Simulation summary

With r²SCAN+rVV10, we obtain for the etch step (*N)2(*NH)Si(OH) + HCl(g) → (*N)2(*NH)SiCl + H2O(g) (HCl replacing OH) on β-Si$_{3}$N$_{4}$(0001) with a mixed termination of 6.0 OH nm⁻² and 6.0 NH nm⁻² (supercell cross-section 1.50 nm²) (remark: the surface is metastable, as it has a lower form; so low a frequency is only rough) a lower bound on the transition state's imaginary frequency of 179 cm-1.
With RPBE on rescaled rev-vdW-DF2 geometries, we obtain for one germanium atom replacing a host atom in the outermost atomic plane of the stepped (211) face of iridium (remark: the same calculation in rev-vdW-DF2 missed its lab check on pure metals) a substitution energy (Ge taken from solid Ge, Ir returned to solid Ir) of -1.71 eV and a segregation energy (from the like site 4.6 Å deep, negative if this site is favored) of -2.30 eV.
Calculations on N$_{\mathrm{O}}$ in β-Ga$_{2}$O$_{3}$ (C2/m, monoclinic) (Wyckoff position 4i, 3-fold coordinated by Ga at 1.87 Å on average, Δμ$_{i}$ = 0 for all elements (elemental references)) with HSE06 (remark: not checked against measurements) yield a formation energy with Fermi level in mid gap of 4.45 eV, a most stable charge with Fermi level in mid gap of 0.00 e, a formation energy with Fermi level at valence band top (charge +1) of 2.79 eV, a formation energy with Fermi level at valence band top (charge 0) of 4.45 eV and a formation energy with Fermi level at valence band top (charge -1) of 7.43 eV.
Calculations on orthorhombic Pca2_1 HfO$_{2}$:Zr with Zr on 50% of cation sites and the dopants put into adjacent cation planes in turn, the planes normal to the polar phase's c axis (unstressed, Hf$_{16}$Zr$_{16}$O$_{64}$ simulation cell, uniform polarization switching through a tetragonal intermediate structure) with r²SCAN+rVV10 (remark: this method missed its lab check; real films switch at far lower fields) yield an intrinsic coercive field from the path's steepest slope (forward) of 14.8 MV/cm and an intrinsic coercive field from the path's steepest slope (backward) of 14.7 MV/cm.
Calculations on dissociation of adsorbed Al(Me-amd)(C$_{2}$H$_{5}$) into adsorbed Al(C$_{2}$H$_{5}$) and adsorbed Me-amd on the Al/Co-terminated (110) surface of CoAl (Me-amd: N,N'-dimethylacetamidinate) with harmonic transition-state theory on RPBE//rev-vdW-DF2 yield a log10 of the forward rate constant in s⁻¹ (200 °C) of 8.7, a log10 of the forward rate constant in s⁻¹ (300 °C) of 9.2, a log10 of the forward rate constant in s⁻¹ (400 °C) of 9.6 and a log10 of the backward rate constant in s⁻¹ (300 °C, per site at unit coverages) of 6.9.
With r²SCAN, we obtain for an In atom (bonded to 5 O; 2.65 Å from the defect) at interstitial H (charge +1; as a hydroxyl; nearest metals Ga at 2.5 Å, Ga at 2.6 Å, In at 2.6 Å, Ga at 2.9 Å and Zn at 3.1 Å) in amorphous InGaZnO$_{4}$ (remark: such values missed their lab check, which had only other elements; a learned potential made the glass) a quadrupole coupling C_Q of ¹¹⁵In of 324 MHz and a field-gradient asymmetry η of 0.70.
Calculations on a 180° domain wall on the (100) plane of Pca2_1 Hf$_{0.75}$Zr$_{0.25}$O$_{2}$ (with the tetragonal pattern kept and the polar layers shifted by half a cell, cations ordered with one Zr in each 12-atom cell) with PBEsol (remark: not checked against measurements) yield a wall energy of 424.1 mJ/m², a barrier for the whole wall to move one step (with oxygen staying in its cation tetrahedron) of 7.7 mJ/m² and a change in polarization across the wall (with oxygen staying in its cation tetrahedron) of 108.8 μC/cm².
Calculations on (cyclopentadienyl)tris(dimethylamido)hafnium adsorbed on a full inhibitor layer of butanethiol (bound by BuSH → C4H9S* + ½ H2; 6.1 per nm²), less one molecule per cell, on Cu (111), bare (simulation cell cross-section 1.48 nm²) with optB88-vdW//r²SCAN+rVV10 (remark: not checked against measurements) yield a molecular adsorption energy (negative if bound) of -1.01 eV.
With PBEsol ΔSCF on r²SCAN+rVV10 geometries, we obtain for a Si atom (bonded to 4 Cl) of intact adsorbed SiCl4 on bare Ru(0001) (coverage 0.99 per nm²) (remark: its lab check passed, but had no case like this; at best metastable, as a reacted form is lower) a core-level Si 2p3/2 binding energy (from the Fermi level, calibrated to one measured line) of 103.01 eV.
With transition-state theory on RPBE//r²SCAN+rVV10, we obtain for the etch step (*Ge)2(*GeH)GeF + H2O(g) → (*Ge)(*GeH)GeF(OH) + *GeH (H2O breaking the Ge-Ge back bond) on (100) germanium with a 2×1 dimer reconstruction and every dimer atom singly H-terminated (supercell cross-section 1.28 nm²) (remark: r2SCAN+rVV10 missed its lab check on barriers) a log10 of the rate of crossing the barrier in s⁻¹ (from the gas at 1 Torr, per free site, 25 °C) of -24.2, a log10 of the rate of crossing the barrier in s⁻¹ (from the gas at 1 Torr, per free site, 250 °C) of -12.9 and a log10 of the rate of crossing the barrier in s⁻¹ (from the gas at 1 Torr, per free site, 600 °C) of -6.7.
Calculations on the gas-phase reaction ZnH(iPr) → ZnH + iPr with r²SCAN-D4//PBE0-D3(BJ) (remark: the same calculation in ωB97M-V missed its lab check) yield a bond dissociation enthalpy at 298 K of 235.3 kJ/mol.
With BEEF-vdW on rescaled rev-vdW-DF2 geometries, we obtain for substitutional Si on the Ni site 4.4 Å below the Ni-terminated δ-Ni$_{2}$Si(100) surface (b < a < c setting) (remark: the same calculation in rev-vdW-DF2 missed its lab check on pure metals; the clean slab may be magnetic) a substitution energy (Si taken from solid Si, Ni returned to ferromagnetic solid Ni) of 1.48 eV.
With B3LYP-D4/C-PCM, we obtain for the second transition state in the aqueous cleavage of the Si-O bond of Si(OSiH3)2(CH3)-OSiH3 (a cluster model of a low-k organosilicate) by water (helped by ethylenediamine) (3 further explicit waters, etchant at 1 mol/L, associative path; at this point: Si-O breaks) a Si-O distance (bond to the leaving group) of 2.332 Å and a magnitude of the imaginary frequency of 121 cm-1.
Calculations on a 5-layer stack of BN in Ab Bc Cb Ac Cb stacking (sites lettered from the bottom, anions in capitals) with rev-vdW-DF2 (remark: not checked against measurements) yield a calculated band gap of 4.11 eV.
With transition-state theory on ωB97M-V//r²SCAN+rVV10, we obtain for the reaction CH3(g) + H* → CH4(g) (abstraction by a radical) at a surface C atom at a step's edge on hydrogen-terminated 4H-SiC (0001) with bilayer-height steps (periodic surface cell, 2.62 nm²) (remark: r2SCAN+rVV10 missed its lab check on barriers) a log10 of the rate of crossing the barrier in s⁻¹ (from the gas at 1 Torr, per free site, 1100 °C) of 2.1, a log10 of the rate of crossing the barrier in s⁻¹ (from the gas at 1 Torr, per free site, 1350 °C) of 2.5 and a log10 of the rate of crossing the barrier in s⁻¹ (from the gas at 1 Torr, per free site, 1600 °C) of 2.8.
Calculations on As$_{\mathrm{O}}$ in rhombohedral Pb$_{2}$ZrTiO$_{6}$ (R3m, rhombohedral) (at the 9b position, nearest neighbors 1 Zr, 1 Ti and 1 Pb, mean distance 2.19 Å, under the growth conditions that minimize its formation energy, μ_As = -0.07 eV and μ_O = -2.35 eV referenced to the elements) with r²SCAN with HSE06 band edges (remark: not checked against measurements) yield a formation energy with Fermi level at valence band top (charge +4) of -3.79 eV, a formation energy with Fermi level at valence band top (charge +3) of -1.97 eV, a formation energy with Fermi level at valence band top (charge +2) of 0.63 eV, a formation energy with Fermi level at valence band top (charge +1) of 2.61 eV, a formation energy with Fermi level at valence band top (charge 0) of 4.83 eV and a formation energy with Fermi level at valence band top (charge -1) of 6.57 eV.